We ran CHGNet 0.3.0 (machine-learned potential) on fcc lanthanum metal in Fm-3m ((001)-plane biaxial strain: +1%) and found that its energy relative to the unstrained cell is -0.339 meV/atom and its mean in-plane stress, positive in tension is -0.159 GPa. We ran PBE on rhombohedral tetraaluminium tricarbide ((0001)-plane biaxial strain: -0.5%) and found that its energy relative to the unstrained cell is 0.789 meV/atom and its mean in-plane stress, positive in tension is -2.147 GPa. We ran PBEsol on Ge5Si in P3m1 ((11-20)-plane biaxial strain: +0.75%) and found that its energy relative to the unstrained cell is 1.249 meV/atom and its mean in-plane stress, positive in tension is 1.230 GPa. When tetragonal platinous sulfide (-3% biaxial strain parallel to (001), zero out-of-plane strain) is calculated with GFN1-xTB (tight binding) (remark: doubtful: it relaxed to a cell whose proportions differ from the given one's by over 8%), the energy relative to the unstrained cell is 26.80 meV/atom and the mean in-plane stress, positive in tension is -8.242 GPa. We ran PET-OMAD-S (machine-learned potential) on fcc Ca in Fm-3m (-4.5% biaxial strain in the (001) plane, other dimensions held) and found that its energy relative to the unstrained cell is 20.95 meV/atom and its mean in-plane stress, positive in tension is -2.004 GPa. When Mg3Sb2 in P-3m1 (-0.5% uniaxial strain along [11-20]) is calculated with PBEsol, the energy relative to the unstrained cell is 0.108 meV/atom and the uniaxial stress, positive in tension is -0.262 GPa. We ran Stillinger-Weber (force field) on Zn2STe in P3m1 (+1% biaxial strain in the (0001) plane) and found that its energy relative to the unstrained cell is 2.955 meV/atom and its mean in-plane stress, positive in tension is 1.897 GPa. We ran WC on LiC in Immm (+1.6% biaxial strain in the (001) plane, other dimensions held) and found that its energy relative to the unstrained cell is 2.341 meV/atom and its mean in-plane stress, positive in tension is 1.967 GPa. We ran PET-MAD-S 1.6 (machine-learned potential) on LiScS2 in R-3m (uniaxial ε_[1-100] = +2.25%, ε⊥ = 0) and found that its energy relative to the unstrained cell is 3.691 meV/atom and its uniaxial stress, positive in tension is 2.879 GPa. When zinc-blende indium monophosphide in F-43m (uniaxial ε_[001] = +3%, ε⊥ = 0) is calculated with rev-vdW-DF2, the energy relative to the unstrained cell is 6.284 meV/atom and the uniaxial stress, positive in tension is 2.507 GPa. We ran SevenNet-0 (machine-learned potential) on wurtzite zinc monosulfide in P6_3mc (+2.4% [0001] uniaxial strain) and found that its energy relative to the unstrained cell is 3.590 meV/atom and its uniaxial stress, positive in tension is 2.398 GPa. When GaBNAs in P-6m2 (-0.5% biaxial strain in the (0001) plane) is calculated with PET-OMAD-S+D3(BJ) (machine-learned potential), the energy relative to the unstrained cell is 1.257 meV/atom and the mean in-plane stress, positive in tension is -2.709 GPa. We ran rev-vdW-DF2 on boron nitride in P-6m2 ((0001)-plane biaxial strain: -1%) and found that its energy relative to the unstrained cell is 6.269 meV/atom and its mean in-plane stress, positive in tension is -11.37 GPa. When TiSiC2 in P3m1 (uniaxial ε_[1-100] = +2%, ε⊥ = 0) is calculated with PBE, the energy relative to the unstrained cell is 4.731 meV/atom and the uniaxial stress, positive in tension is 6.251 GPa. We ran GFN1-xTB (tight binding) on InGaN2 in P3m1 (-1.2% biaxial strain in the (0001) plane) and found that its energy relative to the unstrained cell is 2.109 meV/atom and its mean in-plane stress, positive in tension is -1.966 GPa. When fluorite ceric oxide ((001)-plane biaxial strain: +2%) is calculated with PBEsol, the energy relative to the unstrained cell is 11.97 meV/atom and the mean in-plane stress, positive in tension is 7.566 GPa. When HfSiC2 in P3m1 (+3% [1-100] uniaxial strain) is calculated with PBEsol, the energy relative to the unstrained cell is 6.815 meV/atom and the uniaxial stress, positive in tension is 5.749 GPa. When α-quartz SiO2 in P3121 (+1% biaxial strain in the (0001) plane, other dimensions held) is calculated with PET-OMat-S+D3(BJ) (machine-learned potential), the energy relative to the unstrained cell is 0.761 meV/atom and the mean in-plane stress, positive in tension is 0.954 GPa. We ran vdW-DF-cx on Ge3Si in P-4m2 (+3% biaxial strain parallel to (001), zero out-of-plane strain) and found that its energy relative to the unstrained cell is 19.55 meV/atom and its mean in-plane stress, positive in tension is 4.266 GPa. When purple plague (gold dialuminide) in Fm-3m (+2% biaxial strain parallel to (001), zero out-of-plane strain) is calculated with EAM (force field), the energy relative to the unstrained cell is 5.658 meV/atom and the mean in-plane stress, positive in tension is 2.206 GPa. When Al2PAs in P3m1 (+2.4% biaxial strain parallel to (11-20), zero out-of-plane strain) is calculated with GFN1-xTB (tight binding), the energy relative to the unstrained cell is 11.79 meV/atom and the mean in-plane stress, positive in tension is 3.434 GPa. We ran r2SCAN on B1 calcium monotelluride (+2% biaxial strain parallel to (001), zero out-of-plane strain) and found that its energy relative to the unstrained cell is 7.674 meV/atom and its mean in-plane stress, positive in tension is 1.854 GPa. We ran PET-MAD-S 1.6+D3(BJ) (machine-learned potential) on cubic Ca3PCl3 (+3% biaxial strain parallel to (001), zero out-of-plane strain) and found that its energy relative to the unstrained cell is 15.36 meV/atom and its mean in-plane stress, positive in tension is 2.921 GPa. We ran SevenNet-0 (machine-learned potential) on B3 aluminium arsenide (+1.5% [001] uniaxial strain) and found that its energy relative to the unstrained cell is 1.105 meV/atom and its uniaxial stress, positive in tension is 1.006 GPa. When BaAlSiH in P3m1 (-1.6% [0001] uniaxial strain) is calculated with revPBE+D3(BJ), the energy relative to the unstrained cell is 0.969 meV/atom and the uniaxial stress, positive in tension is -0.896 GPa. When ScAl2N3 in P3m1 (+3% uniaxial strain along [0001], other dimensions held) is calculated with PBEsol, the energy relative to the unstrained cell is 11.53 meV/atom and the uniaxial stress, positive in tension is 10.56 GPa. We ran PET-OMat-S (machine-learned potential) on rutile SnO2 in P42/mnm (+4.5% biaxial strain in the (001) plane, other dimensions held) and found that its energy relative to the unstrained cell is 46.16 meV/atom and its mean in-plane stress, positive in tension is 11.31 GPa. We ran GFN1-xTB (tight binding) on hexagonal close-packed titanium (+3% biaxial strain parallel to (0001), zero out-of-plane strain) and found that its energy relative to the unstrained cell is 40.18 meV/atom and its mean in-plane stress, positive in tension is 9.275 GPa. When KTaO3 in Pm-3m (-4.5% uniaxial strain along [001]) is calculated with PBEsol, the energy relative to the unstrained cell is 41.55 meV/atom and the uniaxial stress, positive in tension is -24.60 GPa. We ran PBE+D3 on zinc-blende aluminum monophosphide in F-43m (+2.4% biaxial strain parallel to (001), zero out-of-plane strain) and found that its energy relative to the unstrained cell is 13.42 meV/atom and its mean in-plane stress, positive in tension is 4.147 GPa. When B1 magnesium monoxide ((001)-plane biaxial strain: +1.2%) is calculated with PBEsol, the energy relative to the unstrained cell is 2.579 meV/atom and the mean in-plane stress, positive in tension is 3.625 GPa. We ran PET-OMAD-S+D3(BJ) (machine-learned potential) on cristobalite-like boron orthophosphate ((100)-plane biaxial strain: +1.5%) and found that its energy relative to the unstrained cell is 2.858 meV/atom and its mean in-plane stress, positive in tension is 2.859 GPa.